formula & space group & method & remark & energy relative to the composition-weighted average of PbSi$_4$O$_9$ and PbGe$_4$O$_9$ in their P-6c2 forms [meV atom⁻¹] \\
\hline
hexagonal PbSiGe$_3$O$_9$ & P-6c2 & r²SCAN & doubtful: the cell and its end members may not have kept one structure & 41.19 \\